Task: estimate the MGGAC result for C2 Ca1 O6 Sn1 (space group R$\bar{3}$) (+1.5% biaxial strain in the (0001) plane).
Answer: calculated smallest direct gap 4.106 eV

Q: What does HSE06 give for As2 Cu6 La1 (space group P4/mmm)?
A: The density of states within about 0.2 eV of the Fermi level is 0.241 states/eV per atom.

Q: What does PBEsol give for Al3 Nb1 Pt3 Ti1 (space group Pmm2)?
A: The density of states within about 0.2 eV of the Fermi level is 0.611 states/eV per atom.

Q: What does PET-OMat-S (machine-learned potential) give for Zr2VTe4 (space group P-1)?
A: The bulk modulus is 57 GPa.

Q: What does r2SCAN give for MnZn (space group P4/mmm) (on the lattice of MnAl)?
A: The mean distance to the nearest neighbour is 2.646 Å and the mean distance from the Zn site to its 12 nearest neighbours is 2.670 Å.

Q: What does PBEsol give for Ag8 V1 (space group I4/mmm) (spins alternating (110) planes)?
A: The net magnetic moment is 0.00 μB per atom.

Q: What does LDA give for MnFe2Al (space group P4/mmm)?
A: The lowest optical phonon at the zone centre (negative if imaginary) is 197.6 cm⁻¹.

Q: What does HSE06 give for Ni1 O4 V1 (space group P2/c) (at 1.5 GPa)?
A: The net magnetic moment is 0.17 μB per atom.